Computed values

Calculations on Zn substituting for Sb (site 3 of 3) in ScGeSb3Te7 (P3m1) (1 in 9) with vdW-DF2 (remark: doubtful: the moment doesn't fit the electron count, so bands are partly filled on this k-mesh) yield a net spin magnetic moment per cell of 0.553 μ_B and a maximum atom-resolved spin moment of 0.074 μ_B.

Calculations on Cl substituting for S (site 1 of 4) in RbSbS2 (P-1) (1 in 16) with r²SCAN yield a net spin magnetic moment per cell of 1 μ_B and a maximum atom-resolved spin moment of 0.260 μ_B.

With r²SCAN, we obtain for arsenic replacing sulfur (site 2 of 3) in Y3CuSiS7 (P63) (substituted fraction x = 1/14) a net spin magnetic moment per cell of 1 μ_B and a maximum atom-resolved spin moment of 0.255 μ_B.

Calculations on niobium replacing tin in Cu2ZnSnS4 (Pmn21) (substituted fraction x = 1/4) with LDA yield a net spin magnetic moment per cell of 0.926 μ_B and a maximum atom-resolved spin moment of 0.640 μ_B.

Calculations on the neutral hydrogen interstitial in GaBP2 (P-4m2) (32-atom supercell) with TASK yield a net spin magnetic moment per cell of 1 μ_B and a maximum atom-resolved spin moment of 0.305 μ_B.

With mTASK, we obtain for a neutral titanium-on-palladium antisite defect in TiPdPb (F-43m) (24-atom supercell) (remark: doubtful: the moment doesn't fit the electron count, so bands are partly filled on this k-mesh) a net spin magnetic moment per cell of 5.801 μ_B and a maximum atom-resolved spin moment of 1.676 μ_B.

Calculations on a neutral manganese interstitial in FrMnO6At (P312) (27-atom supercell) with PBEsol (remark: not the ground state) yield a net spin magnetic moment per cell of 12.01 μ_B and a maximum atom-resolved spin moment of 4.627 μ_B.

Calculations on a neutral bromine-on-palladium antisite defect in K5PdO2Br (P4/mmm) (36-atom supercell) with r²SCAN yield a net spin magnetic moment per cell of 1 μ_B and a maximum atom-resolved spin moment of 0.011 μ_B.

With r²SCAN, we obtain for a neutral sodium vacancy (site 1 of 2) in Na2SrSnCl6 (R3) (30-atom supercell) a net spin magnetic moment per cell of 1 μ_B and a maximum atom-resolved spin moment of 0.304 μ_B.

Calculations on Cd substituting for Mn in SrMnF5 (C2/c) (1 in 4) with PBEsol (remark: not the ground state) yield a net spin magnetic moment per cell of 11 μ_B and a maximum atom-resolved spin moment of 3.037 μ_B.

With r²SCAN, we obtain for tungsten replacing copper in chalcostibite CuSbS2 (Pnma) (substituted fraction x = 1/8) a net spin magnetic moment per cell of 1 μ_B and a maximum atom-resolved spin moment of 0.477 μ_B.

With PBEsol, we obtain for Ni2V2O7 (C2) a net spin magnetic moment per cell of 12 μ_B and a maximum atom-resolved spin moment of 1.486 μ_B.

With r²SCAN, we obtain for cadmium replacing yttrium in perovskite YGaO3 (Pnma) (substituted fraction x = 1/8) a net spin magnetic moment per cell of 1 μ_B and a maximum atom-resolved spin moment of 0.273 μ_B.

With r²SCAN, we obtain for a neutral hydrogen vacancy in K2CdAsH (P21/m) (30-atom supercell) a net spin magnetic moment per cell of 1 μ_B.

With r²SCAN, we obtain for a neutral chromium interstitial in CsMnCrF6 (P312) (27-atom supercell) a net spin magnetic moment per cell of 30 μ_B and a maximum atom-resolved spin moment of 4.604 μ_B.

Calculations on silver replacing nickel in IrCoNiAl3 (P3m1) (substituted fraction x = 1/6) with PBEsol (remark: doubtful) yield a net spin magnetic moment per cell of 0.003 μ_B.

With r²SCAN, we obtain for lead replacing bismuth in LaBi2O4I (P4/mmm) (substituted fraction x = 1/8) a net spin magnetic moment per cell of 0.905 μ_B and a maximum atom-resolved spin moment of 0.115 μ_B.

With PBEsol, we obtain for nitrogen replacing oxygen in KRhO2 (R-3m) (12.5% N-doped) a net spin magnetic moment per cell of 1 μ_B and a maximum atom-resolved spin moment of 0.258 μ_B.

Calculations on a neutral oxygen vacancy (next to 1 Mn) in Y2MnAsO8 (I-4m2) (36-atom supercell) with r²SCAN-L yield a net spin magnetic moment per cell of 8 μ_B and a maximum atom-resolved spin moment of 3.318 μ_B.

With AM05, we obtain for Na substituting for Ge in alpha-PbO2-type GeO2 (Pbcn) (1 in 16) a net spin magnetic moment per cell of 3 μ_B and a maximum atom-resolved spin moment of 0.405 μ_B.

With optB86b-vdW, we obtain for a neutral phosphorus vacancy in BaThP2O8 (C2/c) (48-atom supercell) a net spin magnetic moment per cell of 1 μ_B and a maximum atom-resolved spin moment of 0.342 μ_B.

Calculations on a neutral Zr vacancy in Zr2TiGeO8 (C2/m) (36-atom cell) with vdW-DF-cx yield a net spin magnetic moment per cell of 1.918 μ_B and a maximum atom-resolved spin moment of 0.465 μ_B.

Calculations on silicon replacing aluminum in L12 UAl3 (substituted fraction x = 1/24) with r²SCAN (remark: not the ground state; doubtful) yield a net spin magnetic moment per cell of 20.78 μ_B.

Calculations on carbon replacing oxygen (site 3 of 4) in CaAl2O4 (P21/m) (12.5% C-doped) with r²SCAN+rVV10 yield a net spin magnetic moment per cell of 2 μ_B and a maximum atom-resolved spin moment of 0.781 μ_B.

Calculations on Sb substituting for S in NaHS (R3m) (1 in 12) with r²SCAN yield a net spin magnetic moment per cell of 1 μ_B.

With N12, we obtain for a neutral sodium-on-lanthanum antisite defect in NaSr2LaS4 (P2/m) (32-atom supercell) (remark: doubtful: the moment doesn't fit the electron count, so bands are partly filled on this k-mesh) a net spin magnetic moment per cell of 1.448 μ_B and a maximum atom-resolved spin moment of 0.170 μ_B.

With HSE06, we obtain for a neutral aluminum vacancy (10-fold site) in LaFe4Al8 (I4/mmm) (26-atom supercell) (remark: doubtful) a net spin magnetic moment per cell of 19.91 μ_B.

Calculations on phosphorus replacing sulfur (next to 2 Hg and 4 Mg) in ordered Mg0.75Hg0.25S (Cmmm) (substituted fraction x = 1/16) with optPBE-vdW (remark: doubtful) yield a net spin magnetic moment per cell of 0.190 μ_B and a maximum atom-resolved spin moment of 0.027 μ_B.

With r²SCAN, we obtain for a neutral magnesium-on-cobalt antisite defect in tetragonal Mg2CoH5 (32-atom supercell) (remark: doubtful: the moment doesn't fit the electron count, so bands are partly filled on this k-mesh) a net spin magnetic moment per cell of 0.853 μ_B and a maximum atom-resolved spin moment of 0.311 μ_B.

Calculations on Sb substituting for S in MgHgZn2S4 (I-42m) (1 in 16) with r²SCAN+D3(BJ) (remark: doubtful) yield a net spin magnetic moment per cell of 0.333 μ_B and a maximum atom-resolved spin moment of 0.090 μ_B.

Calculations on a neutral iodine vacancy (site 1 of 3) in Sc2I3 (C2/m) (30-atom supercell) with rVV10 yield a net spin magnetic moment per cell of 1 μ_B and a maximum atom-resolved spin moment of 0.226 μ_B.

Calculations on oxygen replacing fluorine (site 1 of 3) in CaPdF5 (C2/c) (5% O-doped) with HSE06 (remark: doubtful: a missing or small moment may come from starting with too little spin, or none) yield a net spin magnetic moment per cell of 1 μ_B and a maximum atom-resolved spin moment of 0.672 μ_B.